## La2O2(O2) (space group Immm)
r²SCAN results
electron density of states mass: 1.9 m_e
effective density of conduction states at 300 K: 6.5e+19 per cm³
distance to the next conduction band: 1.09 eV
hole mass: 1.8 m_e
hole density of states mass: 1.8 m_e
effective density of valence states at 300 K: 6.1e+19 per cm³

## C12H16Cl4N2O6Pt (space group P-1)
r2SCAN+rVV10 results
electrons per atom (filled shells, C 2p): 2.4
band centre from the valence band top (filled shells, C 2p): -5.86 eV
electrons per atom (filled shells, O 2p): 4.7
band centre from the valence band top (filled shells, O 2p): -4.83 eV
electrons per atom (filled shells, Cl 3p): 5.5
band centre from the valence band top (filled shells, Cl 3p): -2.51 eV

## SrO2 (space group Pnma)
r²SCAN results
energy of formation: -2.1 eV/atom
experimental value: SrO2 (I4/mmm): formation enthalpy = -633.4 kJ/mol (298 K)

## Sc6GeP2Se3 (space group C2/m)
r²SCAN results
plasma frequency: 3.84 eV
rms Fermi velocity: 5.82 ×10⁵ m/s
resistivity times mean free path: 20.2 ×10⁻¹⁶ Ω m²
lowest plasma frequency: 3.29 eV
highest plasma frequency: 4.17 eV
resistivity times mean free path along best axis: 17.1 ×10⁻¹⁶ Ω m²

## Ba3Pt7Ag2 (space group R-3m)
r²SCAN results
resistivity times mean free path along worst axis: 45.1 ×10⁻¹⁶ Ω m²

## Mg6NiRh5 (space group Immm)
r²SCAN results
field gradient Vzz (Ni): 0.67 ×10²¹ V/m²
field gradient's asymmetry (Ni): 0.48
quadrupole coupling size (Ni): 2.63 MHz
highest NQR line (Ni): 1.37 MHz

## SrCa2LaIn4 (space group R-3m)
r²SCAN results
mean Bader charge (Sr): 1.25 e
mean Bader charge (Ca): 1.32 e
mean Bader charge (La): 1.22 e
mean Bader charge (In): -1.28 e

## Ba12RhPd6 (space group R-3)
r²SCAN results
calculated band gap: 0.0 eV

## Li2MoOF5 (space group Cm)
r2SCAN+U results
net moment: 0.1 μB/atom

## RbKLiAs (space group R3m)
r2SCAN+rVV10 results
energy of formation: -0.5 eV/atom

## ZrTi2Rh4As4 (space group Pm)
r²SCAN results
electrons per atom (filled shells, Zr 4d): 3.0
band centre from the Fermi level (filled shells, Zr 4d): -2.88 eV
electrons per atom (filled shells, Ti 3d): 2.9
band centre from the Fermi level (filled shells, Ti 3d): -2.03 eV
electrons per atom (filled shells, Rh 4d): 8.3
band centre from the Fermi level (filled shells, Rh 4d): -3.06 eV

## Hf6RuRh5 (space group Cmmm)
r²SCAN results
interband ε2 (0.5 eV): 56
interband ε2 (0.75 eV): 23
interband ε2 (1 eV): 12
interband ε2 (1.25 eV): 11
interband ε2 (1.5 eV): 12
interband ε2 (2 eV): 8.2